Computed values

Task: estimate the r²SCAN result for tetragonal hafnium nickel boride (HfNi₄B₄) in P4₂/nmc, tetragonal.
Answer: hafnium 5d density of states at the Fermi energy per eV per hafnium atom 0.62, nickel 3d density of states at the Fermi energy per eV per nickel atom 0.52 and boron 2p density of states at the Fermi energy per eV per boron atom 0.25

Q: What does r²SCAN give for tetragonal lanthanum tin oxide (La₁₀Sn₄O₃) in I4/mmm, tetragonal?
A: The lanthanum 5d density of states at the Fermi energy per eV per lanthanum atom is 1.12, the lanthanum 4f density of states at the Fermi energy per eV per lanthanum atom is 0.17, the tin 5s density of states at the Fermi energy per eV per tin atom is 0.010, the tin 5p density of states at the Fermi energy per eV per tin atom is 0.26 and the oxygen 2p density of states at the Fermi energy per eV per oxygen atom is 0.064.

Q: What does r²SCAN give for tetragonal Zr₂FePd₉ intermetallic in P4/mmm, tetragonal?
A: The zirconium 4d density of states at the Fermi energy per eV per zirconium atom is 0.19, the iron 3d density of states at the Fermi energy per eV per iron atom is 0.39 and the palladium 4d density of states at the Fermi energy per eV per palladium atom is 0.043.

Q: What does r²SCAN give for Rb2K4AuO in P1?
A: The gold 5d density of states at the Fermi energy per eV per gold atom is 0.007 and the oxygen 2p density of states at the Fermi energy per eV per oxygen atom is 0.087.

Q: What does r²SCAN give for trigonal Zr₈Ge₂C₃N₃ in P3̄m1, trigonal?
A: The zirconium 4d density of states at the Fermi energy per eV per zirconium atom is 0.46, the germanium 4s density of states at the Fermi energy per eV per germanium atom is 0.022, the germanium 4p density of states at the Fermi energy per eV per germanium atom is 0.27, the carbon 2p density of states at the Fermi energy per eV per carbon atom is 0.086 and the nitrogen 2p density of states at the Fermi energy per eV per nitrogen atom is 0.093.

Q: What does r²SCAN give for monoclinic Ta₃Nb₂V intermetallic in C2/m, monoclinic?
A: The tantalum 5d density of states at the Fermi energy per eV per tantalum atom is 0.94, the niobium 4d density of states at the Fermi energy per eV per niobium atom is 0.96 and the vanadium 3d density of states at the Fermi energy per eV per vanadium atom is 1.05.

Q: What does r²SCAN give for LaScGaAl in F-43m?
A: The lanthanum 5d density of states at the Fermi energy per eV per lanthanum atom is 0.35, the lanthanum 4f density of states at the Fermi energy per eV per lanthanum atom is 0.10, the scandium 3d density of states at the Fermi energy per eV per scandium atom is 0.56, the gallium 4s density of states at the Fermi energy per eV per gallium atom is 0.062, the gallium 4p density of states at the Fermi energy per eV per gallium atom is 0.18 and the aluminum 3p density of states at the Fermi energy per eV per aluminum atom is 0.24.

Q: What does r²SCAN give for hexagonal Ti₄ZnGeC₂ in P6̄m2, hexagonal?
A: The titanium 3d density of states at the Fermi energy per eV per titanium atom is 0.63, the zinc 3d density of states at the Fermi energy per eV per zinc atom is 0.013, the germanium 4s density of states at the Fermi energy per eV per germanium atom is 0.008, the germanium 4p density of states at the Fermi energy per eV per germanium atom is 0.091 and the carbon 2p density of states at the Fermi energy per eV per carbon atom is 0.042.